DFT results

Within hybrid DFT (HSE06), a film with its surfaces parallel to the (100) planes of Mg2LaZn2 (≈9-Å-thick layer with the outermost La substituted by Y, indices in the ordered crystal's lattice basis) is found to have a WF of 3.48 eV.
delta′-NbN was studied in DFT-LDA, where its D(E) averaged from about 0.4 eV below to about 0.4 eV above E_F equals 0.217 states/eV per atom.